Q: What does r2SCAN give for a Ga DB (N_3 back-bonds) with added F, Si3N4 on polar GaN, near-interface (0.6 Å into the GaN from interface 1, the Ga face, (0001), of GaN against Si3N4) (remark: one site in one model; shallow levels aren't counted; a lower structure may be missing)?
A: The charge state stable throughout the band gap of GaN is 0.00 e.

Q: What does r2SCAN give for Fe_Ga near the Al2O3/GaN(0001) interface (3.4 Å into the GaN from interface 1, the Ga face, (0001), of GaN against Al2O3) (remark: one site in one model; shallow levels aren't counted)?
A: The charge state stable throughout the band gap of GaN is 0.00 e.